First-principles data

r²SCAN+rVV10 with dielectric-dependent hybrid r²SCAN band edges predicts that ZnTe (110) on AgAlTe₂ (110), fit 2 (remark: this method missed its lab check) has a valence band lineup (ZnTe measured from AgAlTe₂) of -0.10 eV and a conduction band lineup (ZnTe measured from AgAlTe₂) of -0.08 eV.
r²SCAN+rVV10 gives the TiSi (210)/Cr (110) interface (remark: this method failed its lab check) a work of separation W_sep of 4.09 J/m^2, a work of adhesion (capped at twice the metal surface energy) of 4.09 J/m^2 and a wetting angle of 72 deg.